Simulation summary

## ScS (P63/mmc)
PET-OMAD-S (machine-learned potential) results
elastic constant C44: 86.63 GPa
Poisson's ratio (Hill average): 0.262
longitudinal speed of sound in a polycrystal: 6.804 km/s
transverse speed of sound in a polycrystal: 3.864 km/s
elastic Debye temperature: 493.9 K